DFT results

A (110) slab of orthorhombic Na₂SrAl₄Si₄O₁₆ in Iba2 was studied in r2SCAN, where its γ_surf equals 1.3 J m-2.